Simulation summary

CsKTi4V6O24 (R-3) by r2SCAN+U → shear modulus 40 GPa, Young's modulus 90 GPa